{"compound": "Sr₂NpZrO₆", "space_group": "C2/m", "method": "r2SCAN", "splitting between the top valence band and the next same-spin band [eV]": 0.01}
{"compound": "Ca2CuWO6", "space_group": "P21/c", "method": "r2SCAN+U", "avg. Bader charge (Ca) [e]": 1.61, "avg. Bader charge (Cu) [e]": 1.29, "avg. Bader charge (W) [e]": 3.16, "avg. Bader charge (O) [e]": -1.28}
{"compound": "Sr₃In", "space_group": "P4/mmm", "method": "r2SCAN", "spectral position of the reflectivity minimum [nm]": 420, "dip reflectivity R_dip [%]": 36}
{"compound": "YCo₃C", "space_group": "Pm-3m", "method": "r2SCAN", "elastic constant C11 [GPa]": 307, "elastic constant C12 [GPa]": 80.9, "elastic constant C44 [GPa]": 55.6}